Calculated properties

Q: What does rev-vdW-DF2 give for MoNF5/β-Mo2N(001) (mixed Mo/N termination)?
A: The nearest-neighbor distance from adsorbate Mo to surface Mo is 2.68 Å, the shortest F-Mo distance (adsorbate F, surface Mo) is 2.11 Å, the shortest N-Mo distance (adsorbate N, surface Mo) is 2.06 Å, the r_max(Mo–F), adsorbate-internal bonds is 2.08 Å and the intramolecular Mo–N bond length of the adsorbed species is 2.07 Å.

Task: estimate the ωB97M-V//ωB97X-D3(BJ) result for the gas-phase dissociation Ga(iPr)2 → Ga(iPr) + iPr (remark: not checked against measurements).
Answer: bond dissociation energy (BDE) at 0 K 1.03 eV

Q: What does r2SCAN-D4/SMD//B3LYP-D4 give for the aqueous cleavage of the Si-O bond of Si(OSiH3)2(SiH3)-OSiH3 (a cluster model of silicon's native oxide) by acid hydrolysis with H3O⁺ (3 additional explicit H₂O, etchant at 1 mol L⁻¹, associative reaction path) (remark: this method missed its lab check; probably too high, as the hydronium must stay beside the bond)?
A: The ΔGRC relative to isolated reactants (T = 25 °C) is 41.8 kJ mol⁻¹, the ΔG(INT) vs. separated reactants (adduct, 25 °C) is 96.5 kJ mol⁻¹, the Gibbs free energy ΔG at 25 °C of the second transition state, in which the Si–O bond breaks and H is transferred, referenced to infinitely separated reactants is 96.9 kJ mol⁻¹ and the G(product complex) − G(separated reactants) at 25 °C is 52.2 kJ mol⁻¹.

Task: estimate the r2SCAN meta-GGA result for an O atom (bonded to 4 In; 3.39 Å from the defect) at interstitial H (charge -1; as a hydroxyl; nearest metals In at 2.3 Å, In at 2.6 Å, In at 2.7 Å, In at 2.8 Å and In at 3.0 Å) in In2O3 with an amorphous structure (remark: not checked against measurements; a learned potential made the glass; it may ionize in a larger cell; metals trap two of the electrons, and in HSE06 such forms are almost never as stable as charge +1; includes a lasting rearrangement of the glass; without the cell's charged background, about 0.2 eV higher per unit of positive charge; with the core hole its sign may differ).
Answer: initial-state chemical shift of the O 1s binding energy from its mean in the defect-free film 0.34 eV and initial-state contribution to the O 1s binding energy shift, referenced to the same atom with no defect present 0.02 eV

Task: estimate the optB88-vdW//r2SCAN+rVV10 result for the reaction Mo(NtBu)2(NMe2)* + H2 → MoH(NtBu)2* + HNMe2 on amorphous Si3N4 with 4.3 NH2 and 4.3 NH per nm², carrying the product of N-H* + Mo(NtBu)2(NMe2)2 → N-Mo(NtBu)2(NMe2)* + HNMe2 (cell footprint 2.33 nm²) (remark: not checked against measurements; its edge-sharing tetrahedra may be unusually reactive; one patch of a glass that a learned potential made; the adsorbed and transition states count from slightly different forms of the surface; the reference surface relaxed to a lower form; the slab has a lower form).
Answer: barrier height measured from the adsorbed state 1.47 eV

Q: What does PBE0-D3(BJ)//ωB97X-D3(BJ) give for the gas-phase dissociative ionization e⁻ + MoCpH(CO)3 → MoCp(CO)3⁺ + H + 2 e⁻ (remark: not checked against measurements)?
A: The thermochemical onset at 0 K is 10.13 eV.

Q: What does ωB97X-D3(BJ) give for the transition state of the gas-phase abstraction WF6 + CH3 → WF5 + CH3F (doublet path)?
A: The absolute value of the imaginary frequency is 970 cm⁻¹, the W–C distance for the extra bond between the two reactants is 3.39 Å, the Mayer bond order (MBO) of the additional W–C bond linking the reactants is 0.30, the net charge of the first reactant fragment from Hirshfeld population analysis is -0.25 e and the net spin population (α − β) on the first reactant moiety is 0.51.

Task: estimate the LAK on r2SCAN geometries result for an O atom (bonded to 3 Ga at 1.85 to 1.94 Å) in non-crystalline In-Ga oxide of metal composition In:Ga = 1:5 (quenched, defect-free, sample ID 1) (remark: such values missed their lab check; a learned potential made the glass).
Answer: ¹⁷O quadrupolar coupling constant C_Q 4.39 MHz

Task: estimate the r2SCAN with a full core hole result for an O atom (neighbours Ga at 1.83 Å (which has 4 O), Zn at 1.93 Å (4 O), In at 2.22 Å (6 O)) in amorphous In-Ga-Zn oxide (In:Ga:Zn = 1:1:4) (defect-free, quenched sample 4, 1 eV broadening, energy scale calibrated to ZnO's measured peak) (remark: not checked against measurements; a learned potential made the glass).
Answer: O K-edge XAS peak cross-section (1st of 3 peaks) 0.86 Mb, oxygen K-edge photoabsorption cross section at peak 2 of 3 0.93 Mb and photoabsorption cross-section σ at the 3rd of 3 O K-edge peaks 0.72 Mb

Task: estimate the r2SCAN-D4//ωB97X-D3(BJ) result for the gas-phase DEA reaction TeO2Cl2 + e⁻ → TeO2Cl⁻ + Cl (remark: not checked against measurements).
Answer: thermochemical onset at 0 K -2.09 eV

Q: What does HSE06 on r2SCAN geometries give for an O atom (bonded to 1 In, 1 Ga and 1 Zn; to 1 In, 2 Ga and 1 Zn without the defect; 2.94 Å from the defect) at an O vacancy (charge +2; the missing O was bonded to 1 In, 1 Ga and 2 Zn; nearest metals Zn at 2.1 Å, In at 2.5 Å, Ga at 2.6 Å, Zn at 2.7 Å and Zn at 3.5 Å) in a-InGaZnO (In:Ga:Zn = 4:2:3) (remark: such values missed their lab check; a learned potential made the glass; includes a lasting rearrangement of the glass)?
A: The ¹⁷O quadrupolar coupling constant C_Q is 5.15 MHz.

Q: What does ωB97M-V/SMD//B3LYP-D4 with no outer waters give for the aqueous conversion of [MgF(OH)(H2O)4] (distorted octahedral, singlet) to [MgF(OH)(H2O)2] (tetrahedral, singlet) (balanced by liquid water) (remark: not checked against measurements)?
A: The standard Gibbs energy change (ΔG°, 25 °C) is -3.6 kJ mol⁻¹.

Q: What does scalar-relativistic r2SCAN give for an isolated pair of neutral Ar and Cr atoms (lowest electronic state found, classical scattering by the repulsive part of the potential, Ar striking Cr at rest, by laboratory energy) (remark: not checked against measurements)?
A: The elastic stopping cross section at 177 eV is 287 eV Å², the elastic stopping cross section at 530 eV is 491 eV Å², the elastic stopping cross section at 1768 eV is 819 eV Å² and the elastic stopping cross section at 5305 eV is 1140 eV Å².

Q: What does rev-vdW-DF2 give for a Ni monomer on bare AlN(10-10) (remark: the same calculation in r2SCAN+rVV10 missed its lab check on metal adatoms; the program warned about an electronic state; functionals disagree on its spin)?
A: The adatom adsorption energy E_ads (gas-phase atom as zero, negative if bound) is -3.012 eV.

Task: estimate the DFT-LDA result for wurtzite AlN alloyed with Mg and Hf at 8.33% and 8.33% of the cation sites, respectively ((0001)-oriented film at +3% biaxial strain, single Al40Mg4Hf4N48 special quasirandom structure) (remark: the same calculation in r2SCAN+rVV10 missed its lab check).
Answer: electronic dielectric constant in the basal plane 4.87 and out-of-plane optical dielectric constant (parallel to c) 5.17

Q: What does r2SCAN+rVV10 give for a C atom (in C10H18HfNO; bonded to H, 2 C and Hf; one of 5 alike) of the adsorbed product of the step O-Hf(C5H5)(NMe2)2* + iPrOH → O-Hf(C5H5)(NMe2)(OiPr)* + HNMe2 (earlier: HfCp(NMe2)3 binds at O-H and loses NMe2 as HNMe2) on hydroxylated α-cristobalite SiO2(101) (single silanols, 4.9 OH/nm²) (adsorbed at a surface density of 0.61 × 10¹⁴ per cm²) (remark: the product may have lower forms)?
A: The length of the C–H bond is 1.08 Å, the min. C-C bond distance is 1.41 Å, the length of the longest carbon–carbon bond is 1.42 Å, the length of the C–Hf bond is 2.55 Å and the height along the surface normal, measured from the adsorbate-free slab's topmost heavy atom is 2.8 Å.

Task: estimate the ωB97X-D3(BJ) result for the gas-phase reaction HF + cyclo[OSiH2OSiH2OSiH2] → HOSiH2OSiH2OSiH2F (second reactant: a molecular model of a siloxane ring of three Si; surface modeled: silica).
Answer: Hirshfeld charge of the reaction-site Si atom in the product 0.51 e

Task: estimate the PBEsol on rescaled r2SCAN geometries result for a free-standing [100] nanowire (d = 0.95 nm) of ruthenium aluminide in Pm-3m, no. 221 (16-atom Al8Ru8 repeat unit) (remark: this method missed its lab check on elements' work functions).
Answer: WF 4.39 eV

Q: What does transition-state theory on r2SCAN+rVV10 give for the reaction [CH3O3S]* + HfCl4 → Cl* + [CH3O3S]HfCl3* at a full inhibitor layer of methanesulfonic acid (bound by MeSO3H → CH3SO3* + ½ H2; 5.7 per nm²), less one molecule per cell, on clean ruthenium (0001) surface (at a gas pressure of 10 Pa, in a 1.57 nm² simulation cell) (remark: not checked against measurements; from a constrained structure, not a true saddle; the product can fall back, so it assumes a further step that takes 1 s; the top may be a constrained point on the way into the layer; with estimated vibrations)?
A: The log10(r_net / s⁻¹) per site at 150 °C, competing reactions neglected is 1.1, the log10(r_net / s⁻¹) per site at 250 °C, competing reactions neglected is 2.8 and the log10(r_net / s⁻¹) per site at 350 °C, competing reactions neglected is 1.9.

Q: What does r2SCAN+rVV10 give for a free-standing (101) film of 8 cation layers cut from polar orthorhombic (Pca21) HfO2 (polar axis c, with 3 × (O replaced by NH) on each face per 36 Å² cell) (remark: not checked against measurements; it may have no barrier to the lower form; only metastable)?
A: The ratio of mid-film to bulk polar displacement along the bulk polar direction is 48 %, the in-plane cation–anion polar displacement magnitude δ∥ at the film center is 0.148 Å and the polar cation shift u⊥ w.r.t. anions (film center, toward the + face) is 0.054 Å.

Task: estimate the rev-vdW-DF2 result for Si-terminated IrSi(011) slab (axes b < a < c) carrying adsorbed HN(CH3)2.
Answer: shortest N-Si distance (adsorbate N, surface Si) 1.97 Å and intramolecular C–N bond length of the adsorbed species 1.49 Å

Task: estimate the r2SCAN+rVV10 result for initially bare Pt(111), after adsorbing 7.5 O per nm² (0.80 nm² cell) (remark: a rebuilt layer, which a real surface needn't reach; r2SCAN+rVV10's magnetism here may be an artefact).
Answer: Q_Bader (mean) of added O bound to 3 Pt -0.80 e and ⟨d(O–Pt)⟩ for added O bonded to 3 Pt 2.006 Å

Task: estimate the PBE0-D3(BJ) on r2SCAN+rVV10 geometries result for one CO molecule in hydrogenated amorphous silicon nitride (SiN:H) with 20% H (modelled as Si44N62H26) (remark: not checked against measurements; the glass is a bond-switching model; for the intact gas, which may also react with the glass).
Answer: incorporation energy at the lowest-energy site (relative to the isolated gas species, negative if bound, median of 5 supercells) -0.08 eV

Task: estimate the HSE06 on r2SCAN+rVV10 geometries result for a free-standing (001) film of 3 cation layers cut from polar orthorhombic (Pca21) ZrO2 (polar axis c, with 2 H2O taken up on each face and 1 × (H⁺ taken off on the positive face and H⁺ added on the negative face) per 27 Å² cell) (remark: not checked against measurements; rough, as the bare film leaves this phase).
Answer: H2O adsorption energy per cell relative to the bare film (negative = favorable) -4.552 eV